First-principles data

Hf4NiSn (space group P4/mcc), (101) surface, 4.2 Å film | PBEsol | WF 4.09 eV
Mo3Ta3C4 (space group P4mm), (110) facet, 6.6 Å film | SG4 | WF 3.94 eV
Ag4Pd3 (space group Immm), (010) facet, 7.9 Å film | HSE06 (remark: doubtful) | WF 4.55 eV
Mo4Ta3 (space group I4/mmm), (101) facet, 9.5 Å film | TASK | WF 2.97 eV
InPt2Pr2, (100) slab, about 8 Å thick | PBEsol | WF 2.85 eV
Ag3Pd5 (space group Fmmm), (110) facet, 11.4 Å film | r2SCAN+SOC | WF 4.98 eV
Ta2PtSe6 (space group C2/m), 2D sheet, 1 layer | optB88-vdW (remark: doubtful) | WF 5.22 eV
Zn3Cu2Ag (space group P4/mmm), (110) facet, 8.0 Å film | WC | WF 4.47 eV